Computed values

| compound | symmetry | case | functional | remark | result |
|---|---|---|---|---|---|
| trigonal Sn3Ge7Si2 | No. 156 | neutral Ge antisite on the Sn site (next to 1 Ge and 3 Sn), 36-atom cell, from the pure elements | vdW-DF-cx | doubtful: it includes the strain energy of another functional's geometry | formation energy -0.40 eV |
| CaFe2Si2 | I4/mmm | Ge substituting for Si, 1 in 10 | r2SCAN+rVV10 | - | density of states within about 0.4 eV of the Fermi level 0.504 states/eV per atom; spin polarisation near the Fermi level 13.96 %; net spin moment of the cell 20.13 μB; largest spin moment on one atom 2.306 μB |
| trigonal BaOsFeO6 | No. 149 | - | DFT (r2SCAN) | doubtful: the run may have ended in a false, metastable or unconverged electronic or spin state | largest spin moment on one atom 1.601 μB |
| tetragonal CaGe3 | No. 139 | - | r2SCAN+rVV10 | - | volume 20.4 Å³ per atom |
| rhombohedral Ba2Pd6SiP | No. 166 | neutral Ba vacancy, 30-atom cell | DFT (r2SCAN) | - | density of states within about 0.4 eV of the Fermi level 0.312 states/eV per atom |
| tetragonal MgW4Ir5(110) | No. 123 | 3.9 Å film | DFT (r2SCAN) | - | work function 4.64 eV |
| rhombohedral Sb3Te2 | No. 166 | neutral Te vacancy, 65-atom cell, Te-rich | DFT (r2SCAN) | - | formation energy 0.33 eV |
| wolframite InTaO4 | P2/c | Re substituting for Ta, 1 in 4 | DFT (LDA) | - | net spin moment of the cell 2.002 μB; largest spin moment on one atom 1.393 μB |
| monoclinic FePd6Zn5(100) | No. 12 | 13.0 Å film | hybrid DFT (HSE06) | - | work function 4.54 eV |
| rhombohedral Ba4SrTe5 | No. 166 | neutral Sr antisite on the Ba site (site 2 of 2), 30-atom cell | hybrid DFT (HSE06) | - | computed widest gap near the Fermi level 2.357 eV; computed gap between filled and empty levels 2.357 eV |
| orthorhombic TiIrO4 | No. 31 | neutral Ir antisite on the Ti site, 48-atom cell | hybrid DFT (HSE06) | - | density of states within about 0.4 eV of the Fermi level 0.229 states/eV per atom |
| tetragonal NiB(110) | No. 141 | 5.2 Å film | TM | doubtful: it includes the strain energy of another functional's geometry | surface energy 2.21 J/m² |
| NbWMo3 | I4mm | - | PET-MAD-S 1.6 (machine-learned potential) | - | volume 16.2 Å³ per atom |
| monoclinic PbAl2TiO6(001) | No. 15 | 5.5 Å film | DFT (r2SCAN) | - | ionization energy 6.27 eV |
| monoclinic Mg2YGa4(001) | No. 15 | 8.7 Å film | DFT (PBEsol) | - | mean distance to the nearest neighbour 2.625 Å; distance between the film's outermost nuclei 7.643 Å; shortest distance between two atoms 2.438 Å |
| monoclinic LaN2(010) | No. 15 | 8.2 Å film | hybrid DFT (HSE06) | - | density of states within about 0.2 eV of the Fermi level 0.323 states/eV per atom |
| L12 FePd3 | - | Bi incorporated on the Pd sublattice, 1 in 24 | DFT (r2SCAN) | - | substitution energy 0.58 eV |
| Sb4STe5 | - | neutral Sb vacancy (next to 2 S and 4 Te) in a sheet, 40-atom cell | hybrid DFT (HSE06) | - | computed widest gap near the Fermi level 0.866 eV; computed gap between filled and empty levels 0.000 eV |
| cubic WPd12 | No. 204 | neutral interstitial C atom, 26-atom cell | hybrid DFT (HSE06) | - | density of states within about 0.4 eV of the Fermi level 0.518 states/eV per atom |
| HfZrCTe | P-3m1 | Ta substituting for Hf, 1 in 8 | DFT (r2SCAN) | - | lattice constant a 3.535 Å; lattice constant c 13.15 Å; mean distance from the doped site to its 3 nearest neighbours 2.285 Å; change in volume per atom -0.560 % |
| tetragonal Ir2Ni(001) | No. 139 | 21.6 Å film | PET-OMat-S (machine-learned potential) | - | surface energy 2.88 J/m² |
| monoclinic Sc2In3GaN6 | No. 12 | neutral N vacancy (next to 1 Ga, 4 In and 1 Sc), 36-atom cell, from the pure elements | MACE-MPA-0+D3(BJ) (machine-learned potential) | - | formation energy 1.30 eV |
| LiSbS | P21/m | - | DFT (r2SCAN) | - | lattice constant a 4.492 Å; lattice constant b 4.398 Å; lattice constant c 7.138 Å; density 3.787 g/cm³; mean distance to the nearest neighbour 2.444 Å; β of the conventional cell 91.04 ° |
| rhombohedral Mg2STe | No. 160 | neutral Mg vacancy (next to 1 S and 3 Te), 64-atom cell | DFT (PBEsol) | doubtful | net spin moment of the cell 0.500 μB; largest spin moment on one atom 0.079 μB |
| trigonal CuSnSb | No. 156 | neutral Sn self-interstitial, 27-atom cell, from the pure elements | DFT (r2SCAN) | doubtful | formation energy -0.13 eV |
| monoclinic Na2ScSbSe2S2 | No. 10 | - | SG4 | - | formation energy -1.11 eV per atom |
| trigonal Mo2Zn9Al3 | No. 164 | neutral Al antisite on the Mo site, 42-atom cell, from the pure elements | SOGGA | doubtful: it includes the strain energy of another functional's geometry | formation energy 1.99 eV |
| stannite-type Cu2HgSnS4 | - | Pb incorporated on the Hg sublattice, 1 in 4 | DFT (r2SCAN) | - | computed gap between filled and empty levels 0.086 eV |
| orthorhombic MoI3 | No. 59 | - | rVV10 | - | computed widest gap near the Fermi level 1.176 eV; computed gap between filled and empty levels 1.176 eV |
| tetragonal Hf2ZrNbN4(100) | No. 119 | 11.2 Å film | HSEsol | doubtful: it includes the strain energy of another functional's geometry | surface energy 1.66 J/m² |
| monoclinic Zn2STe | No. 8 | Sb incorporated on the Te sublattice (site 2 of 3), 1 in 9 | MACE-MPA-0+D3(BJ) (machine-learned potential) | - | substitution energy 1.31 eV |
| monoclinic Ba2Pt6SnGe | No. 12 | neutral Ba vacancy, 30-atom cell, from the pure elements | PET-OMAD-S (machine-learned potential) | - | formation energy 4.34 eV |